Calculated properties

tetragonal NbAl3 (niobium trialuminide) [I4/mmm], D0₂₂ structure, equibiaxial tension in (100), normal direction relaxed; r²SCAN (remark: not checked against measurements; in r2SCAN an instability sets in before the peak); ideal biaxial tensile strength σid (first peak in true stress) 17.8 GPa; biaxial ε_eng at σ_peak 11 %; ideal biaxial strength normalised to the biaxial modulus (σ_max/M) 0.062
ZnO [P63mc], wurtzite structure, in biaxial tension in (10-10), equal strains in the plane, free along its normal; r²SCAN (remark: not checked against measurements; in r2SCAN an instability sets in before the peak); ideal biaxial tensile strength σid (first peak in true stress) 22.3 GPa; biaxial ε_eng at σ_peak 14 %; ideal biaxial strength normalised to the biaxial modulus (σ_max/M) 0.117
cubic NbN (niobium nitride) [Fm-3m], (110) biaxial tension, equal in-plane strains, zero out-of-plane normal stress; r²SCAN (remark: not checked against measurements; in r2SCAN the structure is unstable, or nearly so, even before it's strained; earlier instabilities weren't tested); ideal biaxial tensile strength σid (first peak in true stress) 58.5 GPa; biaxial ε_eng at σ_peak 26 %; ideal biaxial strength normalised to the biaxial modulus (σ_max/M) 0.123